We ran r²SCAN+U on CrCs2Cl4 (Cmce) and found that its V/N is 32.4 Å^3/atom.

We ran DFT-r2SCAN on WNa2F6 (I4/mmm) (remark: the magnetic order is undecided) and found that its net magnetization is 0.00 μ_B/atom.

We ran r²SCAN+rVV10 on Bi2ZnRa (I4/mmm) and found that its V/N is 33.4 Å^3/atom.

When Na3OsO6H2 (P21/m) is calculated with DFT-HSE06, the calculated minimum direct energy gap is 2.22 eV.

We ran DFT-PBE on ReB4 (P63/mmc) and found that its density ρ is 9.44 g cm⁻³, its atomization energy per atom is 6.76 eV/atom and its density of states at the Fermi level is 0.20 per eV per atom.

We ran DFT-PBE on CoFe2V (Fm-3m) and found that its maximum atomic magnetic moment μ_max is 2.14 μB, its saturation magnetisation μ_0M_s is 1.20 T and its modulus of the electron spin polarization P(EF) is 20 %.

When VTiCl4 (P2/m) is calculated with r²SCAN+U+rVV10, the V/N is 21.6 Å^3/atom.

We ran vdW-DF3-opt2 on chalcopyrite GaAgS2 and found that its density ρ is 4.66 g cm⁻³ and its energy relative to competing phases is -67 meV atom⁻¹. Experiment gives it a density of 4.72 g/cm³ (chalcopyrite, X-ray).